Computed values

Formula  Space group  Theory  Remark  Result
SnTi<sub>2</sub>  Cmmm  HSE06  without LO-TO splitting  highest-frequency Γ mode without LO–TO splitting 286 cm^-1
MnW<sub>3</sub>  Fm-3m  PBEsol  -  C<sub>44</sub> 131.6 GPa; highest spin moment of any atom 0.810 Bohr magnetons; VRH Poisson's ratio 0.293; polycrystalline longitudinal elastic wave velocity v<sub>l</sub> 5.115 km/s; speed of sound (shear waves, polycrystal) 2.766 km/s; Debye temperature derived from elastic moduli 377.0 K